Formula & Space group & Method & VB1–VB2 splitting [eV] \\
\hline
Mg2CdO2(SO4) & P-1 & r2SCAN & 0.05 \\
Sr2CeMgS5 & Cmc21 & r2SCAN & 0.03 \\
K4Tb3ErS8 & R-3m & r²SCAN+rVV10 & 0.00 \\
Zn$_{2}$SrP$_{2}$ & P$\bar{3}$m1 & r2SCAN & 0.00 \\
GaCoNa$_{2}$O$_{4}$ & R$\bar{3}$m & r²SCAN+U & 0.25 \\
Bi$_{2}$GeSe$_{4}$ & R3m & r²SCAN+rVV10 & 0.95 \\
Ta$_{2}$ZnO$_{6}$ & C2/m & r2SCAN & 0.38 \\
Ra2CaSeO6 & Fm-3m & r2SCAN & 0.00 \\